Simulation summary

orthorhombic copper metagermanate, +1% isotropic strain within the (001) plane by PBEsol+SOC (remark: not the ground state) => maximum local spin moment 0.613 μB, highest atom-resolved orbital moment m_L in absolute value 0.059 μB
MnNbVO6 (space group P1) by DFT (r2SCAN) => maximum local spin moment 4.359 μB
rhombohedral bismuth iron oxide by SCAN+rVV10 => maximum local spin moment 3.957 μB [experiment: ordered moment = 3.75 μB (R3c, for Fe)]
rhombohedral MnCaSe₂ (space group R-3m, #166) by DFT (LDA) (remark: not the ground state) => maximum local spin moment 4.671 μB
rhombohedral LiNi₂IO₆ (space group R3, #146) by PBEsol+SOC => maximum local spin moment 1.438 μB, highest atom-resolved orbital moment m_L in absolute value 0.141 μB
monoclinic Cu₃AlNi₂O₆ (space group C2/m, #12) by hybrid DFT (HSE06) => maximum local spin moment 0.934 μB, formation energy referenced to the R-3m phases of CuNiO₂ and CuAlO₂ 0.305 meV atom⁻¹
MnSbO2I (space group P21/m), on the lattice of CdSbO2I by mTASK => maximum local spin moment 4.680 μB
magnetite (triiron tetraoxide) by hybrid DFT (HSE06) (remark: doubtful: the run may have ended in a false, metastable or unconverged electronic or spin state) => maximum local spin moment 4.016 μB [experiment: ordered moment = 3.7 μB (powder, for Fe, 298 K, B (octahedral) site, room temperature uncertain)]